First-principles data

Crystal  Space group  Case  Method  Result
CrIr3  Pm-3m  -0.75% strain applied along the [111] axis  DFT-HSE06  calculated E_g 0.00 eV
Cr4Ga  I4/m  -  PET-OMat-S (machine-learned potential)  elastic stiffness c44 107.5 GPa; Poisson's ratio (Hill) 0.289; longitudinal wave velocity of the polycrystalline aggregate 6.513 km s⁻¹; polycrystalline transverse sound velocity 3.549 km s⁻¹; Debye temperature from elastic constants 514.1 K